DFT results

formula & space group & functional & ΔE$_{f}$ [eV atom⁻¹] \\
\hline
CaGe$_{2}$LaNi$_{2}$ & P$\bar{3}$m1 & DFT (r2SCAN) & -0.62 \\
TlBa8Ag7Te8F8 & I-4m2 & r2SCAN+rVV10 & -2.19 \\
Mg$_{3}$AuAl$_{4}$(HPO$_{4}$)$_{4}$(PO$_{4}$)$_{4}$·8H$_{2}$O & P1 & DFT (r2SCAN) & -2.01 \\
BiInSe$_{3}$ & R3m & r2SCAN+rVV10 & -0.55 \\
erbium chromite & Pnma & DFT (r2SCAN) & -3.26 \\
Ga$_{2}$LaLi$_{3}$ & C2/m & r2SCAN+rVV10 & -0.37 \\
Ba8W7N24Se & P1 & hybrid DFT (HSE06) & -0.47 \\
Ni$_{3}$RuSc$_{4}$ & P4/mmm & DFT (r2SCAN) & -0.52 \\
L21 Fe$_{2}$MnSi & - & DFT (r2SCAN) & -0.18 \\
Fe$_{2}$Si$_{3}$W$_{3}$ & P6$_{3}$/mcm & DFT (r2SCAN) & -0.21 \\
Rh2GeAs & Pmc21 & DFT (r2SCAN) & -0.60 \\
BiHf & Cmcm & DFT (r2SCAN) & -0.25 \\
Ba2PdGa & R3m & rev-vdW-DF2 & -0.53 \\
Er$_2$CuGe$_6$ & Amm2, orthorhombic & DFT (r2SCAN) & -0.42 \\
CoSc$_{2}$Th & Pnma & r2SCAN+rVV10 & -0.13 \\
Bi$_{17}$O$_{36}$WY$_{6}$ & P1 & DFT (r2SCAN) & -1.90 \\
O$_{6}$Sn$_{3}$W & C2/c & r2SCAN+rVV10 & -1.63 \\
Ca16Mg7ReBi16 & P1 & r2SCAN+rVV10 & -0.79 \\
Cu$_{3}$Se$_{4}$Ti & P$\bar{4}$3m & DFT (r2SCAN) & -0.65 \\
Ag$_{16}$AlF$_{56}$Ga$_{7}$Mg$_{8}$ & C2/m & DFT (r2SCAN) & -2.60 \\
Mg4Hg & I4/m & DFT (r2SCAN) & -0.09 \\
Ga$_{2}$MgSc & Amm2 & DFT (r2SCAN) & -0.44 \\
Cu$_{2}$SSnTe$_{2}$ & Cmc2$_{1}$ & HSE06+D3 & -0.21 \\
Er$_{4}$Sb$_{3}$Se & R$\bar{3}$m & r2SCAN+rVV10 & -1.52 \\